DFT results

oxygen vacancy near the SiO<sub>2</sub>/GaN(1-100) interface, z = 0.7 Å into a-SiO<sub>2</sub> (z = 0 at interface 2), bonding neighbors: 1 Ga, 1 Si; HISS (remark: one site in one model; shallow levels aren't counted); thermodynamically stable charge state for E<sub>F</sub> at the GaN valence band maximum 2 e; equilibrium charge state with E<sub>F</sub> at the conduction band edge of GaN 0.00 e
amorphous In-Ga-Zn oxide (In:Ga:Zn = 5:1:6), O atom (bonded to 1 In and 3 Zn; 2.97 Å from the defect) at an O vacancy (charge 0; the missing O was bonded to 1 In, 1 Ga and 2 Zn; nearest metals Ga at 1.5 Å, In at 2.0 Å, Zn at 2.1 Å, Zn at 2.8 Å and Zn at 2.9 Å); r²SCAN (remark: not checked against measurements; a learned potential made the glass; with the core hole its sign may differ); ΔE<sub>B</sub>(O 1s, initial state) with respect to the pristine-film O average -0.39 eV; initial-state O 1s core-level binding energy shift relative to the same atom in the defect-free structure -0.36 eV
Sc/F co-substituted tetragonal Hf<sub>0.5</sub>Zr<sub>0.5</sub>O<sub>2</sub> of space group P42/nmc, with Sc on 6.25% of cation sites and F on 3.12% of anion sites, fully relaxed, single Hf<sub>15</sub>Zr<sub>15</sub>Sc<sub>2</sub>O<sub>62</sub>F<sub>2</sub> SQS; DFT-LDA (remark: not checked against measurements; the cell is held, and may deform if free); direction-averaged optical permittivity 5.31
a-Si<sub>3</sub>N<sub>4</sub> with 4.3 NH<sub>2</sub>/nm² and 4.3 NH/nm², reaction N-[C3H7Cl2Si]* + MoO2Cl2 → N-MoOCl2(O[C3H7Cl2Si])* at a full inhibitor layer of trichloro(propyl)silane (bound by Si(nPr)Cl3 + H* → SiC3H7Cl2* + HCl; 2.6 per nm²), simulation cell cross-section 1.16 nm²; HSE06-D3(BJ)//r2SCAN+rVV10 (remark: not checked against measurements; its edge-sharing tetrahedra may be unusually reactive; one patch of a glass that a learned potential made; the slab has a lower form; the top may be a constrained point on the way into the layer); energy of the transition state with respect to the separated reactants 1.76 eV; activation energy from the adsorbed state 2.42 eV
reaction W(CO)<sub>3</sub>(PH<sub>3</sub>)(g) → W(CO)<sub>2</sub>(PH<sub>3</sub>)(g) + CO(g); ωB97M-V//ωB97X-D3(BJ) (remark: not checked against measurements); bond dissociation energy at 0 K 2.26 eV
isolated fluorine adatom on an unsupported 2H-MoSe<sub>2</sub> monolayer; r2SCAN+rVV10+SOC (remark: such values missed their lab check); transition level ε(+/0) measured from the VBM 0.10 eV; transition level ε(+/0) measured down from the CBM 1.36 eV; ε(+1/0) vs. vacuum -5.38 eV; transition level ε(0/-) measured from the VBM 0.61 eV; transition level ε(0/-) measured down from the CBM 0.85 eV; ε(0/-1) vs. vacuum -4.87 eV
SiCl2SiCl3 adsorbed on Si-terminated IrSi(011) (axes b < a < c); rev-vdW-DF2 (remark: some starts fell apart, so it may be short-lived); shortest adsorbate-to-substrate Cl–Si bond distance 2.40 Å; shortest adsorbate-to-substrate Si–Ir bond distance 2.35 Å; maximum Cl-Si bond length within the adsorbate 2.31 Å; length of the Si–Si bond in the adsorbed state 2.40 Å
cubic ZnTe, As<sub>Zn</sub> defect; DD-RSH-CAM; d<sub>min</sub>(As–Zn), q = -3 2.40 Å; arsenic displacement from the lattice site in the -3 charge state 1.62 Å
gas-phase dissociative electron attachment e⁻ + TiF2(NMe2) → TiF(NMe2)⁻ + F; ωB97M-V//ωB97X-D3(BJ) (remark: not checked against measurements); reaction threshold energy from thermochemistry at 0 K 5.89 eV
α-cristobalite SiO2(101) with 4.9 single silanols per nm², reaction O-AlMeCl* + H2O → O-AlCl(OH)* + CH4 (co-reactant's ligand exchange; following O-H* + AlMe2Cl → O-AlMeCl* + CH4; the grafted Al is bonded to one O and one OH of the surface), 1.63 nm² cell; r2SCAN+rVV10; ΔE<sub>ZPE</sub> of the intrinsic activation barrier (adsorbed state → TS) -0.13 eV; zero-point vibrational contribution to the energy of the activated complex, relative to the separated reactants -0.02 eV; zero-point energy correction to the adsorption energy before reaction 0.11 eV; zero-point energy correction to the reaction energy from the separated reactants to the separated products 0.03 eV
ZnInGaO<sub>4</sub> [R3m, No. 160], Ge<sub>In</sub> defect, ordered structure, +1 charge state, defect concentration 1×10²⁰ cm⁻³, electron-phonon scattering neglected; PBEsol (partly with r2SCAN force constants) + T-matrix and Boltzmann transport (remark: the same calculation in r2SCAN missed its lab check on dopants that give free carriers; the defect's scattering is probably a little low; the real, disordered material conducts heat much less well); average phonon-defect scattering rate at 0.5 THz 0.0089 ns⁻¹; average phonon-defect scattering rate at 1 THz 0.13 ns⁻¹; average phonon-defect scattering rate at 1.5 THz 0.63 ns⁻¹; average phonon-defect scattering rate at 2 THz 1.6 ns⁻¹; average phonon-defect scattering rate at 3 THz 19 ns⁻¹; average phonon-defect scattering rate at 4 THz 53 ns⁻¹
isolated neutral B–Ti atom pair, for the lowest state found, signed by the polarity of the titanium end; scalar-relativistic r2SCAN; electric dipole moment μ(r = 1.4 Å) 5.69 D; electric dipole moment μ(r = 1.5 Å) 5.62 D; electric dipole moment μ(r = 1.6 Å) 5.16 D
amorphous In-Ga-Zn oxide (In:Ga:Zn = 4:1:1), In atom (bonded to 6 O at 2.06 to 2.39 Å), defect-free, quenched sample 2; LAK on r2SCAN geometries (remark: such values missed their lab check, which had only other elements; a learned potential made the glass); ¹¹⁵In quadrupole coupling C_Q (eQV_zz/h) -169 MHz
a-In–Ga–Zn–O with cation ratio In:Ga:Zn = 1:3:2, Ga atom (neighbours O at 1.87, 1.88 and 1.89 Å; nearest metal Zn at 2.90 Å; 1.75 Å from the defect) with the most spin in its sphere at an O vacancy (charge +1; the missing O was bonded to 2 Ga and 2 Zn; nearest metals Zn at 1.6 Å, Ga at 1.8 Å, Ga at 2.3 Å, Zn at 2.4 Å and Ga at 3.4 Å); r²SCAN (remark: a learned potential made the glass; this form is never the stable one in HSE06); s-orbital spin population in the atom's PAW sphere 0.114 electrons; spin-up minus spin-down p occupancy of the atom's PAW sphere 0.100 electrons; d contribution to the atomic spin moment inside the PAW sphere 0.006 electrons
bare Mo(110), MoCl5 adsorbed on a full inhibitor layer of trimethylamine (bound by NMe3 → C3H8N* + ½ H2; 3.3 per nm²), less one molecule per cell,, 1.54 nm² cell, gas at 10 Pa; transition-state theory on rev-vdW-DF2//r2SCAN+rVV10 (remark: not checked against measurements; with estimated vibrations); log10(equilibrium coverage) of the molecularly adsorbed species at 400 °C, as a fraction of sites and with reactions neglected 0.0
gaseous Ta(OEt)5, name: pentaethoxotantalum; binary-encounter-Bethe (BEB) theory on Hartree-Fock orbitals with an ωB97M-V threshold (remark: not checked against measurements; Hartree-Fock's electronic state may differ from DFT's); total ionisation cross section σ<sub>ion</sub> for 70 eV electrons 37.2 Å²; total ionisation cross section σ<sub>ion</sub> for 100 eV electrons 37.2 Å²; total ionisation cross section σ<sub>ion</sub> for 200 eV electrons 30.6 Å²; total ionisation cross section σ<sub>ion</sub> for 500 eV electrons 18.4 Å²; total ionisation cross section σ<sub>ion</sub> for 1000 eV electrons 11.3 Å²
yttrium-doped wurtzite GaN (8.33% of cation sites), (0001) growth plane, +1% biaxial strain, one quasi-random Ga<sub>44</sub>Y<sub>4</sub>N<sub>48</sub> simulation cell, free of domain walls; r2SCAN+rVV10 (remark: this method missed its lab check); d<sub>33</sub>,f along the film normal 4.03 pm/V
a shorted capacitor of polar (Pca21) Hf0.5Zr0.5O2 (001) between O-ended RuO2(100) electrodes, 8 cation planes thick, ordered alloy, rutile RuO2 strained to fit the film, abrupt single-domain model, polarization counted from cubic fluorite, polarized from bottom to top, with one O vacancy in the outermost layer at the bottom interface, one per 79 Å², neutral cell; r2SCAN+rVV10 (remark: not checked against measurements; the film became distorted at an interface); post-relaxation distance from the vacant lattice site to the closest Zr 2.11 Å; post-relaxation distance from the vacant lattice site to the closest Ru 1.98 Å; post-relaxation distance from the vacant lattice site to the closest O 2.38 Å
loss of H⁺ from [Ru(C<sub>3</sub>H<sub>3</sub>O<sub>4</sub>)(H<sub>2</sub>O)<sub>4</sub>]²⁺ to form [Ru(C<sub>3</sub>H<sub>2</sub>O<sub>4</sub>)(H<sub>2</sub>O)<sub>4</sub>]⁺ in aqueous solution, ligand, in any protonation state: malonate; PBE0-D3(BJ)/SMD//B3LYP-D4 with no outer waters and a literature proton hydration energy (remark: the same calculation in ωB97M-V/SMD missed its lab check; the method's mean absolute error on like measurements is 4.1 log units); ionisation constant pKa at 25 °C -3.3
polar orthorhombic (Pca21) ZrO2 with Ge on 6.25% of the cation sites, (111) film at -1% biaxial strain, one quasi-random Zr30Ge2O64 cell, uniform polarization reversal through the tetragonal structure; r2SCAN+rVV10; volume per cation at the transition state 33.78 Å³; calculated bandgap (at the transition state) 4.5 eV
gaseous TeHBr⁺, doublet, cation of: bromohydridotellurium; ωB97X-D3(BJ); Hirshfeld charge q(Te) 0.72 e; Hirshfeld charge q(H) 0.08 e; Hirshfeld charge q(Br) 0.19 e; Hirshfeld atomic spin population of tellurium 0.79; Hirshfeld atomic spin population of hydrogen 0.01; Hirshfeld atomic spin population of bromine 0.20
polar orthorhombic (Pca21) Hf<sub>0.5</sub>Zr<sub>0.5</sub>O<sub>2</sub> with V on 12.5% of the cation sites and N on 6.25% of the anion sites, fully relaxed, one Hf<sub>14</sub>Zr<sub>14</sub>V<sub>4</sub>O<sub>60</sub>N<sub>4</sub> SQS, uniform shift-across (SA) switching path through Pbcm, O passing through the cation planes; DFT-LDA (remark: the same calculation in r2SCAN+rVV10 missed its lab check; real films switch at far lower fields); intrinsic coercive field from the maximum slope of the switching path, forward 21.5 MV/cm; intrinsic coercive field for backward switching, from the steepest slope of the energy path 12.0 MV/cm
a-InGaO (In:Ga = 3:1), In atom (bonded to 6 O at 2.03 to 2.36 Å), defect-free quenched configuration #3; LAK on r2SCAN geometries (remark: such values missed their lab check, which had only other elements; a learned potential made the glass); ¹¹⁵In quadrupole coupling C_Q (eQV_zz/h) -366 MHz
elementary step SiI<sub>3</sub>OCH(CH<sub>2</sub>N(CH<sub>3</sub>)<sub>2</sub>)(CH<sub>3</sub>)* → SiI<sub>3</sub>* + dmap* over Si-terminated NiSi<sub>2</sub>(111), dmap: 1-dimethylamino-2-propoxide; harmonic transition-state theory on RPBE//rev-vdW-DF2 (remark: only an estimate, as no saddle converged); log10 of the reverse rate constant in s⁻¹ at 300 °C, per site at unit coverages -0.1; log10 of the reaction probability per incident gas molecule at 300 °C -16.1
GaN (P63mc) with Si on 2.78% of the N sites (1.2×10²¹ cm⁻³), periodic array of neutral dopants, at the undoped r2SCAN lattice, no spin-orbit coupling; TASK on r2SCAN geometries (remark: not checked against measurements); band velocity relative to the undoped band's (corrected for the array's band folding, valence band, at the level that one hole per dopant would reach) 0.96; percentage of spectral weight left in the unfolded valence band at the level reached if each dopant contributed one hole 68 %; share of the band on Si (valence band, at the level that one hole per dopant would reach) 0.3 %; share of the band on the replaced atom before doping (valence band, at the level that one hole per dopant would reach) 2.1 %
gas-phase electron-impact dissociative ionization TaO<sub>2</sub>H + e⁻ → O⁺ + Ta(O)H + 2e⁻; B2GP-PLYP-D3(BJ)//ωB97X-D3(BJ) (remark: not checked against measurements; a ground state's spin is unsure); reaction threshold energy from thermochemistry at 0 K 21.04 eV
H-terminated Ge(100)-(2×1) (one H per dimer atom), band of the C-H stretch of CH2 bonded to C and N (the higher in wavenumber of 2 such; one mode per cell) at the reacting site after the step Ge-H* + Hf(NEtMe)4 → Ge-Hf(NEtMe)3* + HNEtMe, supercell cross-section 1.3 nm²; GGA-PBEsol (remark: the product may have lower forms); avg. bond length (stretching bonds) 1.106 Å
a-HfO<sub>2</sub> with a surface OH coverage of 6.7 per nm², reaction toluidine → toluidine* (which only swaps a proton with the surface; toluidine = p-toluidine), simulation cell cross-section 1.19 nm²; r2SCAN+rVV10 (remark: this method missed its lab check on barriers; one patch of a glass that a learned potential made; the step only swaps a proton, and leaves the molecule whole); activation energy from the adsorbed state 1.19 eV; energy of the transition state with respect to the separated reactants -0.36 eV
reaction Ni(tmeda)Cl2* → Ni(CH3N(CH2)CH2CH2N(CH3)CH3)Cl2* + H* on Ni/Si-terminated NiSi(111), tmeda: tetramethylethylenediamine; optB88-vdW//rev-vdW-DF2 (remark: the same calculation in rev-vdW-DF2 missed its lab check; it probably has a faster way to split); E<sub>a</sub> from the adsorbed reactant 1.75 eV; apparent activation barrier, referenced to the gas-phase reactant -0.61 eV
elementary step CH<sub>2</sub>NH* + * → CH<sub>2</sub>* + NH* on tetragonal WSi<sub>2</sub>(112) with Si termination; optB88-vdW//rev-vdW-DF2 (remark: the same calculation in rev-vdW-DF2 missed its lab check); E<sub>a</sub> from the adsorbed reactant 1.31 eV; apparent activation barrier, referenced to the gas-phase reactant -0.52 eV
a-InZnO (In:Zn = 1:1), O atom (bonded to 2 In and 2 Zn; 3.30 Å from the defect) at an O vacancy holding two H (charge +2; as one H on metal and a hydroxyl; the missing O was bonded to 3 In and 1 Zn; nearest metals Zn at 1.9 Å, In at 2.2 Å, In at 2.2 Å, In at 2.7 Å and Zn at 3.3 Å); r²SCAN (remark: such values missed their lab check; a learned potential made the glass; the structure isn't a minimum in HSE06); NQCC C_Q for ¹⁷O -1.76 MHz; asymmetry η<sub>Q</sub> of the quadrupole coupling tensor 0.56
bare Cu(111) surface, tetrakis(dimethylamido)hafnium adsorbed on a full inhibitor layer of butylphosphonic acid (bound by BuPO3H2 → PC4H10O3* + ½ H2; 5.4 per nm²), simulation cell cross-section 1.48 nm²; transition-state theory on optB88-vdW//r2SCAN+rVV10 (remark: not checked against measurements; with estimated vibrations); lg(k<sub>des</sub>/s⁻¹), molecular desorption, T = 150 °C 11.5; lg(k<sub>des</sub>/s⁻¹), molecular desorption, T = 250 °C 13.0